sixfold-coordinated site on GaF₃(011̄2), top Ga atom (originally bonded to 6 F) carrying 3 OCH3 (the surface has 3 F fewer), 2.01 nm² surface cell | r2SCAN+rVV10 (remark: a state may be metastable) | Bader charge of the Ga atom: 2.12 e | total Bader charge on the ligands: -1.80 e | outward atomic displacement of Ga: -0.06 Å | bond length from the Ga atom to its nearest bonded surface atom: 1.91 Å | Nb(Ga–surface), remaining: 3
B₂H₆ on the bare GaN(101̄0) surface, undissociated, 1.01 molecules/nm² | ωB97M-V//r2SCAN+rVV10 (remark: not checked against measurements; at best metastable, as a reacted form is lower in r2SCAN+rVV10) | ΔE_ads (negative means binding): -0.66 eV
amorphous multicomponent oxide with In, Ga and Zn cations in a mole ratio of 1:3:6, O atom (bonded to 1 In, 1 Ga and 2 Zn; to 1 Ga and 2 Zn without the defect; 3.56 Å from the defect) at interstitial H (charge -1; as a hydroxyl; nearest metals Zn at 2.5 Å, Zn at 2.6 Å, In at 2.7 Å, In at 2.8 Å and In at 3.1 Å) | r2SCAN (remark: not checked against measurements; a learned potential made the glass; metals trap two of the electrons, and in HSE06 such forms are almost never as stable as charge +1; without the cell's charged background, about 0.2 eV higher per unit of positive charge; with the core hole its sign may differ) | O 1s binding energy shift in the initial-state approximation, relative to the O mean in the pristine film: -0.04 eV | O 1s binding energy shift in the initial-state approximation, relative to the same atom without the defect: 0.34 eV
amorphous multicomponent oxide with In, Ga and Zn cations in a mole ratio of 1:2:1, O atom (bonded to 1 In, 2 Ga and 1 Zn; 2.54 Å from the defect) at interstitial H (charge +1; as a hydroxyl; nearest metals Zn at 2.3 Å, In at 2.4 Å, Ga at 2.6 Å, In at 2.6 Å and Ga at 2.8 Å) | r2SCAN (remark: such values missed their lab check; a learned potential made the glass) | C_Q (e²qQ/h) of ¹⁷O: 2.19 MHz | quadrupolar asymmetry: 0.73
bare (001) surface of monoclinic WO₃, etch step *OH + *OH → *O + H2O(g) (H2O forming from OH and a neighbouring OH; once the site has reacted with 2 HCl), 1.08 nm² surface cell | RPBE//r2SCAN+rVV10 (remark: not checked against measurements; the initial surface may have a lower form) | reaction energy with the separated products as the final state: 0.43 eV
hydrogen interstitial (H_i) in the vicinity of the SiO₂–4H-SiC(11̄00) interface, 5.6 Å into the 4H-SiC from interface 2, bonded to 1 C at charge +1, bonded to 4 Si at charge -1 | HSE06 (remark: one site in one model; a metastable level; this method missed its lab check) | defect level (+1/0) above EV of 4H-SiC: 2.38 eV | +1/0 ionization level below the CBM of 4H-SiC: 0.76 eV | +1/0 trap level above the valence band edge of amorphous SiO₂: 4.87 eV | depth of the (+1/0) defect level below the conduction band edge of amorphous SiO₂: 2.61 eV | defect level (0/-1) above EV of 4H-SiC: 1.16 eV | 0/-1 ionization level below the CBM of 4H-SiC: 1.98 eV
the aqueous cleavage of the Ge-Ge bond of Ge(GeH3)3-GeH3 (a cluster model of germanium) by HF with H3O⁺, 3 further explicit waters, etchant at 1 mol/L, its parts already together, dissociative path | ωB97M-V/SMD//B3LYP-D4 (remark: this method missed its lab check; ωB97M-V's barriers for Ge and SiGe are far above those from measured etch rates) | contribution of the gas-phase electronic energy to Δ‡G at T = 25 °C: 88.9 kJ/mol | implicit-solvent correction to the activation free energy at 25 °C: 33.3 kJ/mol | zero-point energy contribution to the Gibbs free energy of activation at 25 °C: -2.1 kJ/mol | thermal contribution to the activation enthalpy (excluding zero-point energy) at 25 °C: 3.9 kJ/mol | contribution of the entropy of activation to ΔG‡ at 25 °C (−TΔS‡): 48.7 kJ/mol
Ge(001)-(2×1):H surface, apart from the reacting sites, reaction SiH3Cl(g) → SiH3* + Cl* (dissociative adsorption; SiH3 goes to the Ge atom and Cl to the Sn atom) at neighbouring atoms of two dimers in one row (bare Ge and bare Sn), 2.56 nm² surface cell | transition-state theory on HSE06-D3(BJ)//r2SCAN+rVV10 (remark: r2SCAN+rVV10 missed its lab check on barriers) | log₁₀ of the rate of crossing the barrier from the gas, per free site, in s⁻¹, at p = 1 Torr and T = 300 °C: 1.9 | log₁₀ of the rate of crossing the barrier from the gas, per free site, in s⁻¹, at p = 1 Torr and T = 400 °C: 1.9 | log₁₀ of the rate of crossing the barrier from the gas, per free site, in s⁻¹, at p = 1 Torr and T = 500 °C: 1.9 | log10(k/s⁻¹) from the adsorbed state at 300 °C: 7.6 | log10(k/s⁻¹) from the adsorbed state at 400 °C: 8.2 | log10(k/s⁻¹) from the adsorbed state at 500 °C: 8.7
a single Al adatom at a B step (with a triangular microfacet) of Ir(111) | transition-state theory on RPBE with r2SCAN+rVV10's prefactor (remark: the same calculation in r2SCAN+rVV10 missed its lab check on barriers) | terrace hopping rate per path at 25 °C: 3.6e+08 s⁻¹ | terrace hopping rate per path at 100 °C: 2.4e+09 s⁻¹ | terrace hopping rate per path at 250 °C: 2.1e+10 s⁻¹ | terrace hopping rate per path at 400 °C: 7.1e+10 s⁻¹
gaseous GaCl2(iPr-amd), name: dichloro(N,N'-diisopropylacetamidinato)gallium | binary-encounter-Bethe (BEB) theory on G0W0 levels//ωB97X-D3(BJ) (remark: not checked against measurements) | electron energy at the ionization cross section maximum: 74 eV
a-HfO₂ with OH at 6.7 per 100 Å², recoil ejection of Hf from the surface, kick along the outward normal to the Hf atom, which has 7 Hf-O bonds to the surface and lies 4.27 Å below the highest atom, 1.19 nm² cell at 0 K, one trajectory after a recoil of 27.55 eV, the departing fragment being the kicked atoms with any ligands that hung on them, less any that have broken away | r2SCAN molecular dynamics (remark: a learned potential made the glass) | KE_⊥ of the departing fragment at 221.8 fs: 3.83 eV | KE_⊥ of the departing fragment at 248.8 fs: 2.38 eV
otherwise uncovered germanium (001) surface with 2×1 periodicity, reaction PHC(CH3)3* → PC(CH3)3* + H* (decomposition of an adsorbed fragment; the group's H moves to a surface Ge atom that is bonded to its site, and its P atom bonds to a surface Ge atom that is bonded to its site) at neighbouring atoms of two dimers in one row (Ge-PHC(CH3)3 and Ge-H), 2.56 nm² surface cell | r2SCAN+rVV10 (remark: this method missed its lab check on barriers) | barrier height: 0.84 eV | reverse barrier: 0.72 eV
clean Ru(0001), C atom (bonded to 3 H and N; one of 6 alike) of intact adsorbed HfCp(NMe2)3, surface coverage 0.99 nm⁻² | RPBE ΔSCF on r2SCAN+rVV10 geometries (remark: not checked against measurements) | EB(C 1s) + Φ(adsorbate-free surface) − EB(C 1s, C bonded to 3 H and N in gas-phase HfCp(NMe2)3): -0.28 eV
α-quartz SiO₂, (Sn_Si + Naᵢ) complex, charge 0, spin 1/2, about C1 symmetry, nucleus: O with 1 Si at 1.59 Å, 1 Sn at 2.03 Å and 1 Na at 2.19 Å, 2.03 Å from the atom with the most spin | DD-PBE0 on HSE06 geometries | isotropic hyperfine parameter a for ¹⁷O: -22.4 MHz | anisotropic part b of the ¹⁷O hyperfine interaction (A∥ = a_iso + 2b): -4.17 MHz | ¹⁷O CQ: -5.16 MHz | atomic spin population (Voronoi partitioning): 0.025 electrons
RuAl(110) with 4.0 F per nm² on the terrace, etch step *RuF3 + *F → RuF4(g) (the Ru is an adatom, and takes F from the terrace), 1.00 nm² surface cell | r2SCAN+rVV10 (remark: not checked against measurements; r2SCAN+rVV10's magnetism here may be an artefact) | activation energy barrier: 1.11 eV
SiH₂CH₃ adsorbed on a CoSi₂(111) slab, Si-terminated and precovered with 3.4 EtCp per nm², surface cell area 1.49 nm² | RPBE//rev-vdW-DF2 (remark: the same calculation in rev-vdW-DF2 missed its lab check on clean surfaces; the layer has a lower arrangement that the search missed) | formation energy relative to CH₄(g), SiH₄(g) and H₂(g): 0.53 eV